Calculated properties

[r²SCAN-D4/SMD//B3LYP-D4] the aqueous cleavage of the Ge-O bond of Ge(OH)3-OH by H2O2 (keeping its O-O bond), 3 further explicit waters, etchant at 1 mol/L, associative path (remark: this method missed its lab check): ΔGRC relative to isolated reactants (T = 25 °C) = 13.2 kJ/mol, relative free energy ΔG of the adduct INT3 at 25 °C with the separated reactants as reference = 28.2 kJ/mol
[ωB97M-V/SMD//B3LYP-D4] H3O⁺-promoted hydrolysis of the Si–O bond in the Zr silicate model cluster SiF3-OZr(OH)3 in water, explicit solvation by 3 further H2O, 1 mol dm⁻³ etchant, by an associative mechanism (remark: this method missed its lab check; includes the metal's uptake of water; the metal may hold too few waters; forms with a further bridge, which can be much lower, were left out): ΔGRC relative to isolated reactants (T = 25 °C) = -55.3 kJ/mol, activation free energy ΔG‡ from the isolated reactants to TS1 at 25 °C (H transfer with formation of the Si-O bond) = -13.8 kJ/mol, Gibbs energy change from the separated reactants to the first intermediate (adduct) at 25 °C = -45.3 kJ/mol, G(TS2) − G(separated reactants) for H transfer at 25 °C = 1.7 kJ/mol, free energy of intermediate 2 (an adduct) with respect to the isolated reactants at 25 °C = -29.7 kJ/mol, ΔG(TS3, Si–O cleavage) vs. separated reactants at 25 °C = -11.6 kJ/mol
[ωB97M-V/C-PCM//B3LYP-D4] aqueous-phase H3PO4 attack that cleaves the Zr–O bond of the Zr-silicate model cluster ZrF3-OSi(OH)3, microsolvated by 3 extra waters, 1 mol/L etchant, metal binds the entering ligand first (remark: this method missed its lab check; includes the metal's uptake of water; the metal may hold too few waters; forms with a further bridge, which can be much lower, were left out): ΔGRC relative to isolated reactants (T = 25 °C) = -104.5 kJ/mol, Gibbs free energy of the first transition state (Zr-O bond formation) relative to the separated reactants at 25 °C = -87.3 kJ/mol, Gibbs energy change at 25 °C from the separated reactants to the first intermediate (bond uncleaved, metal bearing a new group other than water) = -132.6 kJ/mol, G(TS2) − G(separated reactants) for H transfer at 25 °C = -114.6 kJ/mol, ΔG(IM2) relative to isolated reactants (bond unbroken, new metal-bound group other than H₂O, T = 25 °C) = -109.3 kJ/mol, ΔG(TS3, Zr–O cleavage) vs. separated reactants at 25 °C = -98.3 kJ/mol
[ωB97M-V/C-PCM//B3LYP-D4] reaction of the F⁻ ion with Si(SiH3)3-H (a cluster model of Si) in water that breaks the Si-H bond, explicit solvation by 4 further H2O, 1 mol dm⁻³ etchant, by an associative mechanism (remark: this method missed its lab check): ΔGRC relative to isolated reactants (T = 25 °C) = 33.4 kJ/mol, Gibbs free energy of the first transition state (Si-F bond formation) relative to the separated reactants at 25 °C = 60.9 kJ/mol, G(adduct intermediate) − G(separated reactants) at 25 °C = 55.1 kJ/mol, ΔG(TS2, Si–H cleavage + H transfer) vs. separated reactants at 25 °C = 129.2 kJ/mol, Gibbs free energy change from the separated reactants to the product complex at 25 °C = -3.4 kJ/mol
[PBE0-D3(BJ)/SMD//B3LYP-D4] aqueous cleavage of the Si-C bond of SiF3-CH=CH2 (a cluster model of a low-k film, as made or after a plasma) by HF, explicit solvation by 3 further H2O, 1 mol dm⁻³ etchant, by an associative mechanism (remark: this method missed its lab check): ΔGRC relative to isolated reactants (T = 25 °C) = 35.6 kJ/mol, G(adduct intermediate) − G(separated reactants) at 25 °C = 16.1 kJ/mol, TS2 free energy relative to the reactants at infinite separation (Si-C breaking, transfer of 2 H, T = 25 °C) = 102.9 kJ/mol, Gibbs free energy change from the separated reactants to the product complex at 25 °C = -67.4 kJ/mol
[ωB97M-V/SMD//B3LYP-D4] breaking of the silicon–germanium bond of SiH2(GeH3)-GeH3, a cluster mimicking SiGe, by the F⁻ anion with the NH4⁺ cation in water, reactants plus 3 explicit H2O, preformed etchant complex conc. 1 M, associative mechanism (remark: this method missed its lab check): ΔGRC relative to isolated reactants (T = 25 °C) = 27.0 kJ/mol, Gibbs free energy of the first transition state (Si-F bond formation) relative to the separated reactants at 25 °C = 68.5 kJ/mol, Gibbs energy change from the separated reactants to the first intermediate (adduct) at 25 °C = 49.3 kJ/mol, Gibbs energy of the 2nd intermediate with respect to the infinitely separated reactants at 25 °C (bond ruptured, new group attached to the centre) = 69.2 kJ/mol, Gibbs free energy change ΔG from the free reactants to the 3rd intermediate (bond broken, central atom bearing a new group) at 25 °C = 69.9 kJ/mol, relative Gibbs energy of TS4 (hydrogen transfer, 25 °C, separated reactants taken as zero) = 86.1 kJ/mol
[PBE0-D3(BJ)/SMD//B3LYP-D4] Si-H cleavage by HF2⁻(aq) in Si(SiH3)3-H (cluster model for Si), 1 further explicit water, etchant at 1 mol/L, associative path (remark: this method missed its lab check; with so few waters the separated reactants lie too high, so the etchant seems too reactive): ΔGRC relative to isolated reactants (T = 25 °C) = 36.3 kJ/mol, Gibbs free energy of the first transition state (Si-F bond formation) relative to the separated reactants at 25 °C = 73.8 kJ/mol, G(adduct intermediate) − G(separated reactants) at 25 °C = 68.2 kJ/mol, Gibbs free energy change from the separated reactants to the product complex at 25 °C = -11.9 kJ/mol
[ωB97M-V/SMD//B3LYP-D4] Si-C bond oxidation of SiF3-CH2SiH3 (cluster model for SiC or SiCO) by aqueous H2SO5, 3 additional explicit water molecules, 1 M preassociated etchant, stepwise oxidation (remark: this method missed its lab check): ΔGRC relative to isolated reactants (T = 25 °C) = 25.7 kJ/mol, G(adduct intermediate) − G(separated reactants) at 25 °C = 65.9 kJ/mol, Gibbs free energy change from the separated reactants to the product complex at 25 °C = -290.7 kJ/mol
[PBE0-D3(BJ)/SMD//B3LYP-D4] rupture of the Si–O linkage of Si(OSiH3)3-OSiH3 (a molecular model of SiO2) on attack by HF together with H3PO4 in water, reactants plus 3 explicit H2O, preformed etchant complex conc. 1 M, associative mechanism (remark: this method missed its lab check): ΔGRC relative to isolated reactants (T = 25 °C) = 35.6 kJ/mol, activation free energy ΔG‡ from the isolated reactants to TS1 at 25 °C (H transfer with formation of the Si-F bond) = 75.6 kJ/mol, Gibbs energy change from the separated reactants to the first intermediate (adduct) at 25 °C = 56.6 kJ/mol, G(TS2) − G(separated reactants) for H transfer at 25 °C = 56.4 kJ/mol, free energy of intermediate 2 (an adduct) with respect to the isolated reactants at 25 °C = 55.9 kJ/mol, ΔG(TS3, Si–O cleavage) vs. separated reactants at 25 °C = 60.7 kJ/mol
[PBE0-D3(BJ)/SMD//B3LYP-D4] OH⁻-mediated Si–Si scission of Si(OH)3-Si(OH)3 (a cluster representing silicon) in aqueous medium, explicit solvation by 3 further H2O, 1 mol dm⁻³ etchant, by an associative mechanism (remark: this method missed its lab check): ΔGRC relative to isolated reactants (T = 25 °C) = -22.6 kJ/mol, Gibbs free energy of the first transition state (Si-O bond formation) relative to the separated reactants at 25 °C = 17.6 kJ/mol, Gibbs energy change from the separated reactants to the first intermediate (adduct) at 25 °C = 4.7 kJ/mol, ΔG(TS2, Si–Si cleavage) vs. separated reactants at 25 °C = 39.9 kJ/mol, Gibbs energy of the 2nd intermediate with respect to the infinitely separated reactants at 25 °C (bond ruptured, new group attached to the centre) = 0.3 kJ/mol, ΔG‡ of TS3 (step with 2 H transfers) with respect to the separated reactants at 25 °C = 3.3 kJ/mol
[PBE0-D3(BJ)/SMD//B3LYP-D4] water-induced Si–Si bond scission in the SiH2(SiH3)-SiH3 cluster model of silicon in aqueous solution, model with 4 extra explicit waters, reacting directly in pure water without forming an adduct (remark: this method missed its lab check): ΔGRC relative to isolated reactants (T = 25 °C) = 26.2 kJ/mol, Gibbs free energy of the transition state (Si–O formation, Si–Si cleavage and 4 H transfers) relative to the separated reactants at 25 °C = 122.8 kJ/mol, Gibbs free energy change from the separated reactants to the product complex at 25 °C = -23.5 kJ/mol
[PBE0-D3(BJ)/SMD//B3LYP-D4] the aqueous cleavage of the Ge-Ge bond of Ge(GeH3)(OH)2-GeH3 (a cluster model of germanium) by HF2⁻, 2 further explicit waters, etchant at 1 mol/L, direct path with no adduct (remark: this method missed its lab check): ΔGRC relative to isolated reactants (T = 25 °C) = 15.6 kJ/mol, free energy ΔG at 25 °C of the first activated complex, in which Ge-F forms as Ge-Ge breaks, taking the separated reactants as zero = 117.4 kJ/mol, relative free energy of the post-cleavage intermediate carrying a new group on its center (25 °C, sum of isolated reactants set to zero) = 106.2 kJ/mol, ΔG‡ of TS2 (3 H transfers) measured from the separated reactants at 25 °C = 119.5 kJ/mol, Gibbs free energy change from the separated reactants to the product complex at 25 °C = 13.4 kJ/mol
[r²SCAN-D4/SMD//B3LYP-D4] aqueous-phase oxidation of the germanium–silicon bond in Ge(SiH3)2(OH)-SiH3 (a model cluster for SiGe) using H2O2 as the oxidant along with NH3, 3 additional explicit water molecules, 1 M preassociated etchant, stepwise oxidation (remark: this method missed its lab check): ΔGRC relative to isolated reactants (T = 25 °C) = 16.2 kJ/mol, activation free energy ΔG‡ from the isolated reactants to TS1 at 25 °C (H transfer with formation of the Si-O bond) = 37.7 kJ/mol, ΔG(INT) vs. separated reactants (bond intact, 25 °C) = 30.8 kJ/mol, Gibbs energy of the second transition state relative to the separated reactants (Ge-O forms, Ge-Si breaks and O-O breaks, 25 °C) = 27.4 kJ/mol, Gibbs free energy change from the separated reactants to the product complex at 25 °C = -417.9 kJ/mol
[ωB97M-V/SMD//B3LYP-D4] aqueous etching of the Ge-Ge bond of a corner GeH-Ge on a ten-atom germanium cage capped with H (a cluster model of a (111) germanium face) by OH⁻, explicit solvation by 3 extra waters, 1 molar etchant, direct channel, not via an adduct (remark: this method missed its lab check): ΔGRC relative to isolated reactants (T = 25 °C) = 24.8 kJ/mol, relative free energy of the post-cleavage intermediate carrying a new group on its center (25 °C, sum of isolated reactants set to zero) = 83.7 kJ/mol, G(TS2) − G(separated reactants) for H transfer at 25 °C = 126.4 kJ/mol, Gibbs free energy change from the separated reactants to the product complex at 25 °C = 49.5 kJ/mol
[PBE0-D3(BJ)/SMD//B3LYP-D4] the aqueous cleavage of the Ge-Si bond of Ge(SiH3)(OH)2-SiH3 (a cluster model of SiGe) by OH⁻, no further explicit waters, etchant at 1 mol/L, associative path (remark: this method missed its lab check; with so few waters the separated reactants lie too high, so the etchant seems too reactive): ΔGRC relative to isolated reactants (T = 25 °C) = -32.3 kJ/mol, activation free energy ΔG‡ from the isolated reactants to TS1 at 25 °C (H transfer with formation of the Ge-O bond) = 3.3 kJ/mol, Gibbs energy change from the separated reactants to the first intermediate (adduct) at 25 °C = -17.3 kJ/mol, Gibbs free energy of TS2 (Ge–Si bond cleavage) relative to the separated reactants at 25 °C = 13.2 kJ/mol, Gibbs energy of the 2nd intermediate with respect to the infinitely separated reactants at 25 °C (bond ruptured, new group attached to the centre) = 9.9 kJ/mol, Gibbs energy ΔG of transition state 3 (hydrogen transfer step) with respect to infinitely separated reactants at 25 °C = 21.2 kJ/mol
[ωB97M-V/SMD//B3LYP-D4] the aqueous cleavage of the Ge-H bond of Ge(SiH3)3-H (a cluster model of SiGe) by water (helped by H3PO4), 3 further explicit waters, etchant at 1 mol/L, direct path with no adduct (remark: this method missed its lab check): ΔGRC relative to isolated reactants (T = 25 °C) = 33.1 kJ/mol, free energy barrier measured from the isolated reactants at 25 °C for forming Ge–O and breaking Ge–H with H transfer = 150.2 kJ/mol, Gibbs free energy change from the separated reactants to the product complex at 25 °C = 41.9 kJ/mol
[PBE0-D3(BJ)/SMD//B3LYP-D4] aqueous cleavage of the Sn-O bond of Sn(CH3)2(OH)-OSn(OH)2CH3 (a cluster model of a tin-oxo resist) by water, neat H₂O, hydrolytic route, 3 added explicit H₂O (remark: this method missed its lab check; includes the metal's uptake of water; the metal may hold too few waters; forms with a further bridge, which can be much lower, were left out): ΔGRC relative to isolated reactants (T = 25 °C) = 2.7 kJ/mol, Gibbs free energy change from the separated reactants to the product complex at 25 °C = 5.2 kJ/mol
[LC-ωPBE-D3(BJ)/SMD//B3LYP-D4] the aqueous oxidation of the Si-B bond of Si(OH)3-BH3⁻ (a cluster model of boron-doped silicon) by HO2⁻, 3 further explicit waters, etchant at 1 mol/L, one-step oxidation (remark: this method missed its lab check; continuum solvation is poor at so high a charge): ΔGRC relative to isolated reactants (T = 25 °C) = 17.8 kJ/mol, GTS − G_reactants (separated reactants) for forming Si-O and B-O, breaking Si-B and O-O and transferring H, at 25 °C = 107.8 kJ/mol, Gibbs free energy change from the separated reactants to the product complex at 25 °C = -475.3 kJ/mol
[DLPNO-CCSD(T)/CBS//B3LYP-D4 plus ωB97M-V/SMD solvation] Si–Si bond breaking by F⁻ attack on Si(SiH3)F2-SiH3 in water (cluster model for Si), explicit solvation by 2 further H2O, 1 mol dm⁻³ etchant, by an associative mechanism (remark: this method missed its lab check): ΔGRC relative to isolated reactants (T = 25 °C) = 25.4 kJ/mol, Gibbs free energy of the first transition state (Si-F bond formation) relative to the separated reactants at 25 °C = 27.9 kJ/mol, Gibbs energy change from the separated reactants to the first intermediate (adduct) at 25 °C = -22.9 kJ/mol, Gibbs energy of the second transition state relative to the separated reactants (Si-O forms and Si-Si breaks, 25 °C) = 38.2 kJ/mol, Gibbs energy of the 2nd intermediate with respect to the infinitely separated reactants at 25 °C (bond ruptured, new group attached to the centre) = 36.3 kJ/mol, ΔG‡ of TS3 (step with 2 H transfers) with respect to the separated reactants at 25 °C = 39.7 kJ/mol
[PBE0-D3(BJ)/SMD//B3LYP-D4] aqueous cleavage of the Si-C bond of Si(OH)F2-CH2SiH3 (a cluster model of SiC or SiCO) by HF with H3O⁺, reactants plus 3 explicit H2O, preformed etchant complex conc. 1 M, associative mechanism (remark: this method missed its lab check): ΔGRC relative to isolated reactants (T = 25 °C) = 18.0 kJ/mol, activation free energy ΔG‡ from the isolated reactants to TS1 at 25 °C (H transfer with formation of the Si-F bond) = 53.7 kJ/mol, G(adduct intermediate) − G(separated reactants) at 25 °C = 37.6 kJ/mol, G(TS2) − G(separated reactants), Si–O forming, Si–C breaking, H transfer, 25 °C = 148.7 kJ/mol, Gibbs free energy change from the separated reactants to the product complex at 25 °C = -50.5 kJ/mol
[PBE0-D3(BJ)/SMD//B3LYP-D4] breaking of the In-P bond in a cluster model of InP, In(OH)2(H2O)-PH2, on reaction with OH⁻ in the aqueous phase, reactants plus 6 explicit H2O, etchant conc. 1 M, hydrolysis route (remark: this method missed its lab check; includes the metal's uptake of water; the metal may hold too few waters): ΔGRC relative to isolated reactants (T = 25 °C) = -51.4 kJ/mol, G(TS1) − G(separated reactants) for In–P scission at 25 °C = 56.5 kJ/mol, intermediate Gibbs energy measured from the separated reactants, with the bond broken and no new group other than water on the metal, 25 °C = 49.9 kJ/mol, G(TS2) − G(separated reactants) for H transfer at 25 °C = 51.1 kJ/mol, Gibbs free energy change from the separated reactants to the product complex at 25 °C = -8.8 kJ/mol
[LC-ωPBE-D3(BJ)/SMD//B3LYP-D4] wet-etch step in which liquid water breaks the Si-H bond of the silicon model cluster Si(SiH3)3-H, no added explicit waters, c(etchant) = 1 mol dm⁻³, adduct-free direct pathway (remark: this method missed its lab check): ΔGRC relative to isolated reactants (T = 25 °C) = 10.6 kJ/mol, free energy barrier measured from the isolated reactants at 25 °C for forming Si–O and breaking Si–H with H transfer = 195.0 kJ/mol, Gibbs free energy change from the separated reactants to the product complex at 25 °C = -17.4 kJ/mol
[r²SCAN-D4/SMD//B3LYP-D4] Ge-O acid hydrolysis of Ge(OH)3-OH by H3O⁺(aq), explicit solvation by 3 further H2O, 1 mol dm⁻³ etchant, by an associative mechanism (remark: this method missed its lab check; probably too high, as the hydronium must stay beside the bond): ΔGRC relative to isolated reactants (T = 25 °C) = 23.5 kJ/mol, activation free energy ΔG‡ from the isolated reactants to TS1 at 25 °C (H transfer with formation of the Ge-O bond) = 36.8 kJ/mol, G(adduct intermediate) − G(separated reactants) at 25 °C = 35.4 kJ/mol, G(TS2) − G(separated reactants) for Ge–O bond breaking with H transfer at 25 °C = 37.0 kJ/mol, Gibbs free energy change from the separated reactants to the product complex at 25 °C = 22.0 kJ/mol
[r²SCAN-D4/SMD//B3LYP-D4] aqueous cleavage of the Al-N bond of Al(OH)2(H2O)-NHAl(OH)2(H2O) (a cluster model of AlN) by NH2OH (by its O), microsolvated by 3 extra waters, 1 mol/L etchant, metal binds the entering ligand first (remark: this method missed its lab check; includes the metal's uptake of water; the metal may hold too few waters; forms with a further bridge, which can be much lower, were left out): ΔGRC relative to isolated reactants (T = 25 °C) = -30.7 kJ/mol, Gibbs free energy of the first transition state (Al-O bond formation) relative to the separated reactants at 25 °C = 6.4 kJ/mol, Gibbs free energy change from the separated reactants to the product complex at 25 °C = -72.7 kJ/mol
[LC-ωPBE-D3(BJ)/SMD//B3LYP-D4] the aqueous cleavage of the Ga-O bond of Ga(OH)2(H2O)-OSi(OH)3 (a cluster model of a silicate of Ga) by HF2⁻, 3 further explicit waters, etchant at 1 mol/L, a path on which the metal first binds the new group (remark: this method missed its lab check; includes the metal's uptake of water; the metal may hold too few waters; forms with a further bridge, which can be much lower, were left out): ΔGRC relative to isolated reactants (T = 25 °C) = -14.3 kJ/mol, Gibbs energy ΔG of transition state 3 (hydrogen transfer step) with respect to infinitely separated reactants at 25 °C = -7.7 kJ/mol
[ωB97M-V/C-PCM//B3LYP-D4] aqueous wet-etch step in which water, with help from NH3, breaks the Si-O bond of the low-k OSG model Si(CH3)(OH)2-OSi(OH)3, explicit solvation by 3 further H2O, 1 mol dm⁻³ etchant, by an associative mechanism (remark: this method missed its lab check): ΔGRC relative to isolated reactants (T = 25 °C) = 13.3 kJ/mol, Gibbs free energy of the first transition state (Si-O bond formation) relative to the separated reactants at 25 °C = 68.2 kJ/mol, G(adduct intermediate) − G(separated reactants) at 25 °C = 63.2 kJ/mol, Gibbs free energy of TS2 (Si–O bond cleavage) relative to the separated reactants at 25 °C = 79.2 kJ/mol, Gibbs free energy change from the separated reactants to the product complex at 25 °C = 32.1 kJ/mol
[ωB97M-V/SMD//B3LYP-D4] Si-F acid hydrolysis of Si(SiH3)3-F with H3O⁺ (halogen-etched Si cluster model, aqueous), explicit solvation by 4 further H2O, 1 mol dm⁻³ etchant, by an associative mechanism (remark: this method missed its lab check; probably too high, as the hydronium must stay beside the bond): ΔGRC relative to isolated reactants (T = 25 °C) = 27.0 kJ/mol, G(adduct intermediate) − G(separated reactants) at 25 °C = 64.1 kJ/mol, Gibbs free energy change from the separated reactants to the product complex at 25 °C = 48.2 kJ/mol
[ωB97M-V/C-PCM//B3LYP-D4] breaking of the Si-O bond in a cluster model of SiO2, Si(OSiH3)(OH)2-OH, on reaction with H2F3⁻ in the aqueous phase, explicit solvation by 3 further H2O, 1 mol dm⁻³ etchant, by an associative mechanism (remark: this method missed its lab check): ΔGRC relative to isolated reactants (T = 25 °C) = 10.2 kJ/mol, activation free energy ΔG‡ from the isolated reactants to TS1 at 25 °C (H transfer with formation of the Si-F bond) = 47.8 kJ/mol, Gibbs energy change from the separated reactants to the first intermediate (adduct) at 25 °C = 32.7 kJ/mol, free energy of intermediate 2 (an adduct) with respect to the isolated reactants at 25 °C = 23.6 kJ/mol, Gibbs free energy of TS2 (Si–O bond cleavage) relative to the separated reactants at 25 °C = 22.7 kJ/mol, Gibbs free energy change from the separated reactants to the product complex at 25 °C = 4.2 kJ/mol
[r²SCAN-D4/SMD//B3LYP-D4] reaction of H2O2 with Ti(OH)F2–OTi(OH)3 (model compound for TiO2) in water that cleaves the Ti–O linkage but not the reagent's O–O bond, microsolvated by 3 extra waters, 1 mol/L etchant, metal binds the entering ligand first (remark: this method missed its lab check; includes the metal's uptake of water; the metal may hold too few waters; forms with a further bridge, which can be much lower, were left out): ΔGRC relative to isolated reactants (T = 25 °C) = -28.8 kJ/mol, Gibbs free energy of the first transition state (Ti-O bond formation) relative to the separated reactants at 25 °C = -8.9 kJ/mol, Gibbs energy change at 25 °C from the separated reactants to the first intermediate (bond uncleaved, metal bearing a new group other than water) = -24.0 kJ/mol, G(TS2) − G(separated reactants) for H transfer at 25 °C = -33.6 kJ/mol, ΔG(IM2) relative to isolated reactants (bond unbroken, new metal-bound group other than H₂O, T = 25 °C) = -57.5 kJ/mol, ΔG‡ of TS3 (step with 2 H transfers) with respect to the separated reactants at 25 °C = -50.9 kJ/mol
[LC-ωPBE-D3(BJ)/SMD//B3LYP-D4] aqueous cleavage of the Si-O bond of Si(C(CH3)3)(CH3)2-OSiH3 (a cluster model of a silylated oxide or low-k film) by HF with H3O⁺, explicit solvation by 3 extra waters, 1 molar etchant in preassociated form, direct channel, not via an adduct (remark: this method missed its lab check): ΔGRC relative to isolated reactants (T = 25 °C) = 20.6 kJ/mol, ΔG(25 °C) for separated reactants → TS (Si–O cleavage with Si–F formation and 3 H transfers) = 108.6 kJ/mol, Gibbs free energy change from the separated reactants to the product complex at 25 °C = 14.9 kJ/mol
[LC-ωPBE-D3(BJ)/SMD//B3LYP-D4] the aqueous cleavage of the Ga-N bond of GaCl2(H2O)-NHGa(OH)2(H2O) (a cluster model of GaN) by HF2⁻, 3 further explicit waters, etchant at 1 mol/L, a path on which the metal first binds the new group (remark: this method missed its lab check; includes the metal's uptake of water; the metal may hold too few waters; forms with a further bridge, which can be much lower, were left out): ΔGRC relative to isolated reactants (T = 25 °C) = 0.6 kJ/mol, Gibbs free energy of the first transition state (Ga-F bond formation) relative to the separated reactants at 25 °C = 26.4 kJ/mol, Gibbs energy change at 25 °C from the separated reactants to the first intermediate (bond uncleaved, metal bearing a new group other than water) = 1.5 kJ/mol, relative Gibbs energy of TS2 at 25 °C (forming Ga–F bond, 2 H transfers, separated reactants = 0) = 15.3 kJ/mol, ΔG(IM2) relative to isolated reactants (bond unbroken, new metal-bound group other than H₂O, T = 25 °C) = -6.0 kJ/mol, ΔG(TS3, Ga–N cleavage) vs. separated reactants at 25 °C = 47.7 kJ/mol
[PBE0-D3(BJ)/SMD//B3LYP-D4] the aqueous cleavage of the Si-O bond of Si-OH at a corner of the cube Si8O12, whose other corners bear H (a cluster model of SiO2) by OH⁻, 3 further explicit waters, etchant at 1 mol/L, associative path (remark: this method missed its lab check): ΔGRC relative to isolated reactants (T = 25 °C) = -16.8 kJ/mol, activation free energy ΔG‡ from the isolated reactants to TS1 at 25 °C (H transfer with formation of the Si-O bond) = 52.1 kJ/mol, G(adduct intermediate) − G(separated reactants) at 25 °C = 14.0 kJ/mol, G(TS2) − G(separated reactants) for Si–O bond breaking with H transfer at 25 °C = 52.1 kJ/mol, Gibbs free energy change from the separated reactants to the product complex at 25 °C = -16.3 kJ/mol